Sc2Zn (space group I4/mmm), (100) surface, 6.5 Å film / HISS (remark: doubtful: it includes the strain energy of another functional's geometry) / γ$_{surf}$: 1.4 J/m^2
IrAl$_{3}$ (space group Pnma, no. 62), (010) surface plane, 11.5 Å film / LDA (remark: doubtful: it includes the strain energy of another functional's geometry) / γ$_{surf}$: 1.8 J/m^2
SrCu2AsSb (space group P4/nmm), (100) surface, 4.4 Å film / r2SCAN / γ$_{surf}$: 0.6 J/m^2
In3Al2N2P3 (space group R3m), (11-20) surface, 7.6 Å film / PBEsol / γ$_{surf}$: 0.8 J/m^2
Sc$_{8}$AgGa$_{2}$ (space group C2/m, no. 12), (110) surface plane, 8.9 Å film / HSE06 (remark: doubtful: it includes the strain energy of another functional's geometry) / γ$_{surf}$: 1.4 J/m^2
BaCuGa$_{3}$ (space group I4mm, no. 107), (100) surface plane, 8.8 Å film / r²SCAN-L (remark: doubtful: it includes the strain energy of another functional's geometry) / γ$_{surf}$: 0.8 J/m^2
Ba2LaAg6 (space group P6/mmm), (10-10) surface, 14.4 Å film / AM05 (remark: doubtful: it includes the strain energy of another functional's geometry) / γ$_{surf}$: 0.8 J/m^2
TaNb2Si6 (space group C222), (001) surface, 19.7 Å film / r2SCAN / γ$_{surf}$: 2.4 J/m^2
MgZn$_{2}$O$_{3}$ (space group P$\bar{3}$m1, no. 164), (11$\bar{2}$0) surface plane, 6.0 Å film / PBEsol / γ$_{surf}$: 1.7 J/m^2
CaPb (space group P4/mmm, no. 123), (110) surface plane, 15.1 Å film / HSE06 (remark: doubtful: it includes the strain energy of another functional's geometry) / γ$_{surf}$: 0.5 J/m^2
BaSr$_{4}$Ca$_{8}$ (space group C2/m, no. 12), (100) surface plane, 6.3 Å film / PBEsol / γ$_{surf}$: 0.5 J/m^2
ZrTaIr$_{2}$ (space group P4/mmm, no. 123), (110) surface plane, 4.2 Å film / optB88-vdW (remark: doubtful: it includes the strain energy of another functional's geometry) / γ$_{surf}$: 2.5 J/m^2
YZrCo$_{2}$ (space group P4/mmm, no. 123), (110) surface plane, 6.8 Å film / HSE06 (remark: doubtful: it includes the strain energy of another functional's geometry) / γ$_{surf}$: 1.7 J/m^2
BiNbO$_{4}$ (space group Cmc2$_{1}$, no. 36), (110) surface plane, 7.6 Å film / HSE06 (remark: doubtful) / γ$_{surf}$: 0.4 J/m^2
ZrTiCu (space group I4mm, no. 107), (100) surface plane, 9.2 Å film / PET-OMat-S (machine-learned potential) / γ$_{surf}$: 1.9 J/m^2
Ca$_{2}$PdCuAl$_{4}$ (space group Amm2, no. 38), (010) surface plane, 10.4 Å film / r2SCAN / γ$_{surf}$: 1.3 J/m^2
Mg$_{3}$ZnAl$_{3}$ (space group P6$_{3}$/m, no. 176), (10$\bar{1}$1) surface plane, 7.7 Å film / AM05 (remark: doubtful: it includes the strain energy of another functional's geometry) / γ$_{surf}$: 1.1 J/m^2
ordered CdSe$_{0.6}$Te$_{0.4}$ (space group I$\bar{4}$m2, no. 119), (100) surface plane, 8.8 Å film / PET-OMat-S (machine-learned potential) / γ$_{surf}$: 0.2 J/m^2
Sr$_{2}$In$_{3}$Bi$_{2}$ (space group C2/m, no. 12), (110) surface plane, 9.5 Å film / HSE06 (remark: doubtful: it includes the strain energy of another functional's geometry) / γ$_{surf}$: 0.3 J/m^2
PuOs$_{2}$Si$_{2}$ (space group I4/mmm, no. 139), (100) surface plane, 8.2 Å film / MACE-MPA-0 (machine-learned potential) / γ$_{surf}$: 2.1 J/m^2
Sr$_{2}$AuCu (space group P2$_{1}$/m, no. 11), (010) surface plane, 8.9 Å film / PET-MAD-S 1.6 (machine-learned potential) / γ$_{surf}$: 0.7 J/m^2
Sc4TiIn5 (space group P4/mmm), (110) surface, 8.8 Å film / HISS (remark: doubtful: it includes the strain energy of another functional's geometry) / γ$_{surf}$: 1.1 J/m^2
Sc4ZrNi5 (space group P4/mmm), (110) surface, 8.8 Å film / optPBE-vdW (remark: doubtful: it includes the strain energy of another functional's geometry) / γ$_{surf}$: 1.4 J/m^2
Pt2AgB (space group R3m), (11-20) surface, 9.1 Å film / r²SCAN+rVV10 (remark: doubtful: it includes the strain energy of another functional's geometry) / γ$_{surf}$: 1.7 J/m^2
LiLuS$_{2}$ (space group I4$_{1}$/amd, no. 141), (101) surface plane, 9.5 Å film / WC (remark: doubtful: it includes the strain energy of another functional's geometry) / γ$_{surf}$: 0.6 J/m^2
Y$_{3}$Pt$_{2}$Ni (space group P2$_{1}$/m, no. 11), (001) surface plane, 10.5 Å film / MACE-MPA-0 (machine-learned potential) / γ$_{surf}$: 1.1 J/m^2
Pb5HgTe6 (space group C2/m), (010) surface, 13.5 Å film / r2SCAN / γ$_{surf}$: 0.2 J/m^2
Ba$_{2}$LaAu (space group P4mm, no. 99), (110) surface plane, 8.3 Å film / r2SCAN / γ$_{surf}$: 0.4 J/m^2
inverse Heusler Mn2CoGe (space group F-43m), (110) surface, 4.0 Å film / MACE-MPA-0 (machine-learned potential) / γ$_{surf}$: 1.6 J/m^2
Fr2TlAlF6 (space group Fm-3m), (110) surface, 6.4 Å film / r2SCAN / γ$_{surf}$: 0.3 J/m^2
Sc$_{3}$Ni$_{2}$Ga (space group P4/mmm, no. 123), (110) surface plane, 11.2 Å film / r2SCAN / γ$_{surf}$: 1.4 J/m^2
YNi$_{4}$Ga$_{2}$Al (space group R$\bar{3}$m, no. 166), (10$\bar{1}$0) surface plane, 3.5 Å film / HISS (remark: doubtful: it includes the strain energy of another functional's geometry) / γ$_{surf}$: 1.8 J/m^2